Computed values

monoclinic HfZrTiSe$_4$S$_2$ (Cm, #8) was studied in r2SCAN+D3(BJ), where its maximum zone-centre vibrational frequency of the computational cell equals 327.4 1/cm.
monoclinic LuScSe$_2$O$_6$F$_2$ (Pm, #6) was studied in r²SCAN, where its maximum zone-centre vibrational frequency of the computational cell equals 878.6 1/cm.
Within GGA-PBEsol, tetragonal beryllium cadmium selenide BeCdSe$_2$ (P-4m2, #115) is found to have a maximum zone-centre vibrational frequency of the computational cell of 490.8 1/cm.
tetragonal strontium magnesium oxide SrMgO$_2$ (I4$_1$/amd, #141) was studied in r2SCAN+D3(BJ), where its maximum zone-centre vibrational frequency of the computational cell equals 496.7 1/cm.
rhombohedral barium strontium calcium arsenide Ba$_2$SrCa$_3$As$_6$ (R32, #155) was studied in r²SCAN, where its maximum zone-centre vibrational frequency of the computational cell equals 230.8 1/cm and its mixing energy relative to BaCaAs$_2$ and SrCaAs$_2$ in the P-6m2 structure equals 6.730 meV per atom.
Within GGA-PBEsol, monoclinic RbIF$_2$ (C2/m, #12) is found to have a maximum zone-centre vibrational frequency of the computational cell of 442.2 1/cm.
Within r²SCAN, tetragonal niobium vanadium fluoride NbVF$_6$ (I4/mmm, #139) (+1.5% isotropic strain within the (001) plane) is found to have a maximum zone-centre vibrational frequency of the computational cell of 573.5 1/cm, a largest atomic spin magnetic moment of 2.280 Bohr magnetons, an E$_{strained}$ − E$_{unstrained}$ of 5.597 meV per atom and an average in-plane stress (tensile positive) of 3.522 GPa.
Within GGA-PBEsol, monoclinic BaSbAsBi (Cm, #8) is found to have a maximum zone-centre vibrational frequency of the computational cell of 187.1 1/cm and a mixing energy relative to BaAs$_2$Bi and BaSb$_2$Bi in the C2/m structure of 7.527 meV per atom.
Within HSE, orthorhombic Cd$_5$STe$_4$ (Imm2, #44) is found to have a maximum zone-centre vibrational frequency of the computational cell of 258.3 1/cm.
Within SevenNet-0 (machine-learned potential), monoclinic ZrV$_2$Mo$_3$ intermetallic (P2/m, #10) is found to have a maximum zone-centre vibrational frequency of the computational cell of 238.7 1/cm.
Within SevenNet-l3i5 (machine-learned potential), monoclinic Ag$_4$SiGeS$_6$ (Cm, #8) is found to have a maximum zone-centre vibrational frequency of the computational cell of 526.1 1/cm.
antiperovskite La$_3$AlC was studied in PET-MAD-S 1.6 (machine-learned potential), where its maximum zone-centre vibrational frequency of the computational cell equals 427.5 1/cm.